formula	symmetry	case	functional	remark	result
RuIrO4	Cmmm	-0.75% biaxial strain in the (100) plane	vdW-DF2	-	mean atomic volume 11.4 Å^3/atom
TiGeO4	P-421m, #113	-	SevenNet-l3i5 (machine-learned potential)	-	mean atomic volume 10.2 Å^3/atom
K2MoO4	Fd-3m	-	DFT-PBEsol	-	frequency of the lowest Γ-point optical mode (negative values denote imaginary frequencies) 60.47 cm-1; average high-frequency dielectric constant 2.840; zero-frequency electronic refractive index (directional average) 1.685; optical birefringence (extraordinary minus ordinary) 0.000
NbV2W3	Cmmm	-	DFT (LDA)	doubtful: the k-mesh, or the interpolation on it, may be too coarse	density of states N(E) averaged over approximately EF ± 0.2 eV 0.744 states/eV per atom